[a learned potential, harmonic, on a structure that the potential relaxed and DFT didn't] NbPO5 (space group P21/m): lowest Γ-point optical phonon frequency from a machine-learned potential (negative if imaginary) = -191 cm⁻¹, maximum phonon frequency at Γ from a machine-learned interatomic potential (no NAC) = 1287 cm⁻¹, phonon ω_min over cell-doubling q (ML potential, < 0 if imaginary) = -191 cm⁻¹, frequency of the most unstable phonon mode with a machine-learned interatomic potential (negative, or 0 if all modes are stable) = -191 cm⁻¹, maximum phonon frequency (machine-learning potential) = 1318 cm⁻¹
[a learned potential, harmonic, on a structure that the potential relaxed and DFT didn't] Cs4Pb3F10 (space group Pc): lowest Γ-point optical phonon frequency from a machine-learned potential (negative if imaginary) = 16 cm⁻¹, maximum phonon frequency at Γ from a machine-learned interatomic potential (no NAC) = 420 cm⁻¹, phonon ω_min over cell-doubling q (ML potential, < 0 if imaginary) = 1 cm⁻¹, frequency of the most unstable phonon mode with a machine-learned interatomic potential (negative, or 0 if all modes are stable) = 0 cm⁻¹, maximum phonon frequency (machine-learning potential) = 420 cm⁻¹, mean phonon frequency ⟨ω⟩ (MLIP) = 135 cm⁻¹